Computed values

## Al substituting for Cu at the (112)[11̄0] symmetric tilt grain boundary in θ-CuAl₂, 1.21 solutes per nm² of boundary
RPBE results
remark: not checked against measurements; may include another fault beside the boundary; a lower structure may exist
E_seg (best site, relative to the matching site in bulk CuAl₂, negative if bound): -0.12 eV